Q: What does RPBE//rev-vdW-DF2 give for bond scission in C2H4* yielding CH2CH* + H* on hexagonal MoSi2(10-11) terminated by Si atoms (remark: not checked against measurements)?
A: The reaction energy (each species adsorbed separately) is 0.43 eV.

Task: estimate the r²SCAN on r²SCAN+rVV10 geometries result for an O atom (in C4H11O2Si; bonded to C and Si; accepting an H bond from O) of the adsorbed product of the step O-Si(nPr)(OMe)2* + H2O → O-Si(nPr)(OH)(OMe)* + MeOH (earlier: Si(nPr)(OMe)3 binds at O-H and loses OMe as MeOH) on α-cristobalite SiO2(101) with 4.9 single silanols per nm² (coverage 0.61 per nm²) (remark: the product may have lower forms).
Answer: Bader charge of O (ground state) -1.39 e, Bader charge of O (with the core hole, counting its charge) -0.79 e and adsorbate's gain of Bader electrons with the core hole (which overstates the charge transfer) 0.11

Task: estimate the r²SCAN+rVV10 result for the reaction Bi (adatom) + Si (top layer) → Bi (top layer) + Si (adatom) (incorporation of an adatom) on adsorbate-free Si(001)-(2×1) (2.36 nm² surface cell) (remark: not checked against measurements).
Answer: incorporation energy (negative if favourable) -0.15 eV

Task: estimate the harmonic transition-state theory on rev-vdW-DF2 result for decomposition of adsorbed CHCNC to adsorbed CHC and adsorbed CN on the Ru(10-15) surface (remark: this method missed its lab check on barriers).
Answer: log10 of the forward rate constant in s⁻¹ (200 °C) 7.9, log10 of the forward rate constant in s⁻¹ (300 °C) 9.0, log10 of the forward rate constant in s⁻¹ (400 °C) 9.8 and log10 of the backward rate constant in s⁻¹ (300 °C, per site at unit coverages) -7.4

Task: estimate the HSE06 result for Li2AgIn in F-43m, cubic (remark: not checked against measurements).
Answer: Fermi surface area summed over both spins 31.4 Å⁻², mean Fermi velocity 12.4 ×10⁵ m/s and density of states at the Fermi level 0.285 states/(eV atom)

Task: estimate the PBE0-D3(BJ)//ωB97X-D3(BJ) result for the gas-phase dissociation BCl(NEtMe) → B(NEtMe) + Cl (remark: not checked against measurements).
Answer: bond dissociation energy at 0 K 4.03 eV

Q: What does optB88-vdW//r²SCAN+rVV10 give for the reaction Mo(PhEt)2 → C16H19Mo* + H* (by C-H scission; Mo(PhEt)2 = bis(ethylbenzene)molybdenum) at a full inhibitor layer of ethanol (bound by EtOH → C2H5O* + ½ H2; 6.7 per nm²), less one molecule per cell, on clean W(110) (1.48 nm² supercell) (remark: not checked against measurements; an unconfirmed saddle; the inhibitors move aside, over an unknown barrier; the reference layer relaxed to a lower form)?
A: The transition-state energy (relative to the separated reactants) is 0.92 eV, the activation barrier (from the adsorbed state) is 1.58 eV and the shift of the transition-state energy by the inhibitor (inhibited less uninhibited surface, each at its best site) is 3.81 eV.

Task: estimate the r2SCAN result for an In atom (bonded to 5 O; to 6 O without the defect; 2.17 Å from the defect) at an O vacancy (charge +2; the missing O was bonded to 2 In, 1 Ga and 1 Zn; nearest metals Ga at 2.1 Å, In at 2.2 Å, In at 2.7 Å, Zn at 2.9 Å and Ga at 3.1 Å) in low-density amorphous InGaZnO4 (4.75 g/cm³) (remark: not checked against measurements; a learned potential made the glass; includes a lasting rearrangement of the glass; without the cell's charged background, about 0.2 eV higher per unit of positive charge; with the core hole its sign may differ).
Answer: initial-state In 1s binding-energy shift (relative to its element's mean in the defect-free film) 0.98 eV and initial-state In 1s binding-energy shift (relative to the same atom without the defect) 0.63 eV

Q: What does HSE06 on r²SCAN+rVV10 geometries give for silicon-doped ZrO2 in the polar Pca2_1 phase, Si on 6.25% of cation sites (-1% biaxially strained (001) film, disorder represented by a single Zr30Si2O64 SQS, concerted polarization flip via Pbcm as the oxygens pass between cations from one side of their plane to the other) (remark: not checked against measurements)?
A: The switching barrier is 193.8 meV per formula unit.

Q: What does r2SCAN give for the Ga_{In} defect in zinc-blende InAs (charge state q = 0)?
A: The displacement of Ga from the lattice site is 0.00 Å.

Task: estimate the HSE06 result for Zn on Sn's site in free-standing monolayer 1T-SnS2 (remark: a further charge may be stable).
Answer: most stable charge with Fermi level in mid gap 0.00 e, highest stable charge 2 e and lowest stable charge -2 e

Task: estimate the ωB97M-V/SMD//B3LYP-D4 with no outer waters result for [Ga(HO2)3(H2O)2] dissolved in water (trigonal bipyramidal, singlet, ligand bound by 3 O, protonated at O ×3; ligand, in any protonation state: peroxide).
Answer: HOMO energy -9.852 eV, LUMO energy (may be a diffuse state) 0.637 eV, continuum solvation energy -133.5 kJ/mol and dipole moment 4.31 D

Q: What does RPBE give for interstitial N at the coincidence interface of tetragonal WSi2(110) with N-terminated TiN(111) (A = 0.71 nm² per solute, coincidence lattice of 4:9 surface meshes, azimuthal rotation 0.2°, TiN strained by 1.2% and 0.4%) (remark: not checked against measurements; an idealized interface, with no sites tried inside the TiN)?
A: The segregation energy from an interstitial site in bulk WSi2 (negative if bound) (most stable site) is -3.22 eV.

Q: What does HSE06 give for V_{Si}-Li_{i} in diamond cubic Si (charge +1, spin 1, about Cs symmetry, nucleus: Si with 4 Si at 2.36 to 2.37 Å, 3.68 Å from the atom with the most spin, mean of 2 alike)?
A: The net spin on the atom (in its Voronoi cell) is 0.037 electrons, the net s spin on the atom (in its PAW sphere) is 0.003 electrons, the net p spin on the atom (in its PAW sphere) is 0.014 electrons and the net d spin on the atom (in its PAW sphere) is 0.001 electrons.

Task: estimate the PBEsol result for perovskite-structured DyAlO3 (orthorhombic Pnma, fully relaxed, pseudocubic setting with a ≤ b ≤ c) (remark: the same calculation in r2SCAN+rVV10 missed its lab check).
Answer: soft-mode frequency along a 207 cm-1, soft-mode frequency along b 211 cm-1, soft-mode frequency along c 211 cm-1, soft-mode share of the ionic permittivity along a 0.63, soft-mode share of the ionic permittivity along b 0.33 and soft-mode share of the ionic permittivity along c 0.33

Q: What does harmonic transition-state theory on optB88-vdW//rev-vdW-DF2 give for the surface reaction AlH(acac)(ads) → AlH(ads) + acac(ads) on Al/Co-terminated CoAl(110) (acac: acetylacetonate) (remark: the same calculation in rev-vdW-DF2 missed its lab check on barriers; a much lower path may exist; an earlier saddle may be higher)?
A: The log10 of the forward rate constant in s⁻¹ (200 °C) is -8.6, the log10 of the forward rate constant in s⁻¹ (300 °C) is -5.0, the log10 of the forward rate constant in s⁻¹ (400 °C) is -2.5 and the log10 of the backward rate constant in s⁻¹ (300 °C, per site at unit coverages) is 6.4.

Task: estimate the ωB97M-V/SMD//B3LYP-D4 with 12 explicit outer waters result for the ligand exchange [Cu(H2O)6]²⁺ + C7H3NO4²⁻ ⇄ [Cu(C7H3NO4)(H2O)2]⁰ + 4 H2O in aqueous medium (ligand, in any protonation state: dipicolinate) (remark: this method missed its lab check; the method's mean absolute error on like measurements is 1.8 log units; a structure keeps a stray imaginary mode).
Answer: log10 of the binding constant at 25 °C 13.5 and standard Gibbs energy of reaction at 25 °C -76.8 kJ/mol

Q: What does r2SCAN give for polar orthorhombic HfO2 (space group Pca2_1) with 6.25% of the cations replaced by Lu and 6.25% by Ta (at zero stress, one Hf28Lu2Ta2O64 SQS realization, spatially uniform switching, roles of polar and spacer layers exchanged) (remark: the same calculation in r2SCAN+rVV10 missed its lab check; another path to the same state is lower; real films switch at far lower fields)?
A: The intrinsic coercive field from the path's steepest slope (forward) is 17.5 MV/cm and the intrinsic coercive field from the path's steepest slope (backward) is 18.3 MV/cm.

Q: What does HSE06 give for the (013) twin boundary in the monoclinic phase of HfO2 (remark: not checked against measurements; a lower structure may exist; may depend on the cell's size)?
A: The grain boundary energy is 1.306 J/m².

Task: estimate the rev-vdW-DF2 result for an ordered monolayer of the thiol C18H38S (R-SH → RS* + ½ H2, R = octadecyl) on clean Mo(110) (4.77 molecules per square nanometre, with 1 in the computational cell) (remark: not checked against measurements).
Answer: reaction energy per molecule (from the uncoated surface and the gas, negative if favourable) -3.91 eV, reaction energy per area (from the uncoated surface and the gas, negative if favourable) -18.6 eV/nm² and work function of the uncoated surface 4.82 eV

Q: What does HSE06 on r²SCAN geometries give for an O atom (bonded to 1 In and 3 Zn; 3.82 Å from the defect) at interstitial H (charge -1; as a hydroxyl; nearest metals Zn at 2.5 Å, In at 2.6 Å, In at 2.6 Å, Ga at 2.7 Å and Zn at 2.9 Å) in amorphous indium gallium zinc oxide with an atomic ratio of In:Ga:Zn = 5:1:6 (remark: such values missed their lab check; a learned potential made the glass; it may ionize in a larger cell; metals trap two of the electrons, and in HSE06 such forms are almost never as stable as charge +1)?
A: The quadrupole coupling C_Q of ¹⁷O is 1.28 MHz.

Task: estimate the RPBE result for V_O defect in the interface region of a-Al2O3 on a-In3GaZn2O8 (1.4 Å into the amorphous Al2O3 from interface 2, total charge 0, reaction: the O vacancy + H2 → 2 H on its cations) (remark: one path at one site in one model; the reactants have a lower arrangement; not checked against measurements).
Answer: energy of the initial state relative to the neutral site alone and H2 in the gas 1.20 eV

Task: estimate the CCSD(T)//ωB97X-D3(BJ) result for the gas-phase dissociative ionization e⁻ + BHBr2 → BBr2⁺ + H + 2 e⁻ (remark: not checked against measurements).
Answer: thermochemical threshold energy at 0 K 11.51 eV

Task: estimate the HSE06 + Boltzmann transport with a constant mean free path result for SrAg2Si2 in I4/mmm, tetragonal (r²SCAN geometry) (remark: not checked against measurements).
Answer: transverse orbital magnetoresistance Δρ/ρ (averaged over three axes, with field times mean free path at 100 T nm) 0.43 %, transverse orbital magnetoresistance Δρ/ρ (averaged over three axes, with field times mean free path at 1000 T nm) 19 %, longitudinal orbital magnetoresistance Δρ/ρ (averaged over three axes, with field times mean free path at 100 T nm) 0.25 % and longitudinal orbital magnetoresistance Δρ/ρ (averaged over three axes, with field times mean free path at 1000 T nm) 12 %

Q: What does optB88-vdW//rev-vdW-DF2 give for the reaction SiHCl* → SiCl* + H* on Ru/Si-terminated CsCl-type RuSi(110) (remark: not checked against measurements)?
A: The reaction energy (each species adsorbed separately) is 0.09 eV.

Q: What does ωB97M-V//r²SCAN+rVV10 give for the reaction Ru(tmm)(CO)2* + H2 → Ru(tmm)(CO)2(H2) (which leaves the surface) on amorphous Si3N4 with 4.3 NH2 and 4.3 NH per nm², carrying the product of Ru(tmm)(CO)3 → Ru(tmm)(CO)2* + CO (1.16 nm² supercell) (remark: not checked against measurements; its edge-sharing tetrahedra may be unusually reactive; one patch of a glass that a learned potential made; the slab has a lower form)?
A: The reaction energy (from the separated reactants to the adsorbed products) is 0.11 eV, the reaction energy (from the separated reactants to the separated products) is 0.84 eV and the desorption energy of the gaseous product is 0.74 eV.

Q: What does PBE0-D3(BJ)//ωB97X-D3(BJ) give for the electron-induced heterolytic cleavage ClF5 → ClF4⁺ + F⁻ in the gas phase (remark: not checked against measurements)?
A: The thermochemical threshold energy at 0 K is 9.55 eV.

Q: What does r²SCAN+rVV10 give for a surface O atom (bonded to 3 Ir, and to Si of the adsorbate; 0.2 Å above the adsorbate-free surface's top heavy atom) beside intact adsorbed SiH2I2 on Ir(111), with a quarter layer of O in fcc hollows (2×2) (coverage 0.98 per nm²) (remark: at best metastable, as a reacted form is lower)?
A: The shortest bond length O-Ir is 2.12 Å, the longest bond length O-Ir is 2.17 Å and the bond length O-Si (to the adsorbate) is 1.81 Å.

Task: estimate the CCSD(T)//PBE0-D3(BJ) result for the gas-phase reaction Ti(NMe2)4 + HF → TiF(NMe2)3 + HNMe2 (remark: not checked against measurements).
Answer: reaction enthalpy at 298 K -99.1 kJ/mol

Task: estimate the r²SCAN-D4//ωB97X-D3(BJ) result for the gas-phase ion-pair formation e⁻ + MoCpF2 → MoCpF⁺ + F⁻ + e⁻ (remark: not checked against measurements; a ground state's spin is unsure).
Answer: thermochemical threshold energy at 0 K 8.22 eV

Task: estimate the CCSD(T)//ωB97X-D3(BJ) result for the abstraction reaction SiCl4 + CH3 → SiCl3 + CH3Cl in the gas phase.
Answer: reaction enthalpy at 298 K 111.3 kJ/mol

Q: What does ωB97X-D3(BJ) give for gaseous SiHMeCl (name: chlorohydrido(methyl)silicon)?
A: The zero-point energy is 1.261 eV, the lowest harmonic wavenumber is 152 cm-1 and the highest harmonic wavenumber is 3160 cm-1.